Simulation summary

Calculations on the (11$\bar{2}$0) facet of Ba$_{2}$AuP (R3m) (t$_{film}$ = 4.6 Å) with DFT (PBEsol) yield a surface formation energy of 0.53 J m⁻².

Calculations on a slab cut parallel to the (100) plane of Ca$_{2}$Pd$_{2}$Cu (slab thickness of about 7 Å, indexed in the ordered cell, Ca atoms nearest the surface replaced with Ba) with DFT (PBEsol) yield a near-Fermi-level density of states (DOS, window half-width ≈ 0.2 eV) of 0.396 states/eV per atom.

Calculations on a P dopant on an O site (P$_\text{O}$) (3-fold site) in CaCuO$_{2}$ (Cmcm) (substituted fraction x = 1/16) with DFT (PBEsol) yield a near-Fermi-level density of states (DOS, window half-width ≈ 0.4 eV) of 0.244 states/eV per atom.

Calculations on ScAgTe$_{2}$ (R3m) with DFT (PBEsol) yield an E$_{f}$ of -0.77 eV/atom.

Calculations on LaLu$_{3}$Al$_{4}$O$_{12}$ (Im$\bar{3}$m) with hybrid DFT (HSE06) yield a conduction-band effective mass of 0.45 m0.

With DFT (r2SCAN), we obtain for AgLaCdF$_{6}$ (P$\bar{6}$) a conduction-band effective mass of 0.50 m0.

Calculations on a slab cut parallel to the (100) plane of Ta$_{3}$V$_{2}$C$_{5}$ (t$_{film}$ ≈ 9 Å, surface ∥ parent {211}_cubic, outermost Ta → Nb) with DFT (PBEsol) yield a work function φ of 4.05 eV.

Calculations on ordered Ba$_{0.5}$Sr$_{0.5}$AgTeF (P4mm) with DFT (PBEsol) yield a calculated largest eigenvalue gap in the neighborhood of the Fermi level of 1.406 eV and a calculated energy gap between occupied and unoccupied states of 1.406 eV.

With hybrid DFT (HSE06), we obtain for a neutral Mo-on-Te antisite (site 1 of 4) in TiMo3Te8 (Cm) (24-atom cell) a near-Fermi-level density of states (DOS, window half-width ≈ 0.4 eV) of 0.195 states/eV per atom.

With hybrid DFT (HSE06), we obtain for the (110) surface of BaZnIn4 (Cmcm) (4.5 Å film) a calculated electronic band gap of 0.00 eV.

Calculations on a neutral Zr antisite on the Ti site (Zr$_\text{Ti}$) in a sheet of ordered Zr$_{0.25}$Ti$_{0.75}$Se$_{2}$ (periodic cell with 36 atoms) with hybrid DFT (HSE06) (remark: doubtful) yield a calculated largest eigenvalue gap in the neighborhood of the Fermi level of 0.397 eV.

With HSEsol, we obtain for Au4Cu2ZrPbTe8 (Amm2) (remark: doubtful: the cells may differ in a second way, such as a distortion that only some of them made, so their differences needn't come from the stated change) a near-Fermi-level density of states (DOS, window half-width ≈ 0.4 eV) of 0.426 states/eV per atom and a ΔH$_{mix}$ relative to Au$_{2}$CuPbTe$_{4}$ (I$\bar{4}$2m) and Au$_{2}$CuZrTe$_{4}$ (I$\bar{4}$2m) of 2.078 meV per atom.